Simulation summary

Within DFT-r2SCAN, Ga2Au2AgMgY3 (space group Amm2) is found to have a V/N of 21 Å³ per atom.

CoNa4O4 (space group P-1) was studied in r2SCAN+U, where its average spin moment m_s per Co site including the moments it induces equals 5 μB.